Simulation summary

crystal & symmetry & functional & remark & E_mix (ref. MgAg₂Cu and MgCd₂Cu, both I4/mmm) [meV per atom] \\
\hline
Mg2Cd3AgCu2 & C222 & DFT (PBEsol) & doubtful: the cell and its end members may not have kept one structure & -13.63 \\